## Sn2F [P-3m1]
r2SCAN+rVV10 results
ΔHf: -1.1 eV atom⁻¹

## Be2H2Zr [P6/mmm]
r²SCAN results
theoretical bandgap: 0.0 eV

## LuNaO2 [R-3m]
r²SCAN results
ρ: 7.31 g/cc
signed distance to the hull of all other phases (positive above): -141 meV per atom
atomization energy per atom: 5.83 eV atom⁻¹

## O12Pb3SrTi4 [I4mm], temperature: 300, bands: hse06, carriers: holes, doping: 19
strained cells' levels (r2SCAN, without spin-orbit coupling) results
hole deformation potential: 2.2 eV